Simulation summary

Sr2Mn3(HPO4)2(PO4)2(10-1) surface in P21/c, #14, top layer O, then O and Sr
functional: r²SCAN+U
magnetic moment within the atomic spheres of the uppermost Mn atoms: 4.10 μB